{"compound": "BaAuGa", "space_group": "P6_3/mmc", "system": "(10-12) facet", "method": "LDA", "remark": "perhaps lowered by a distortion", "surface energy γ [J/m^2]": 0.58}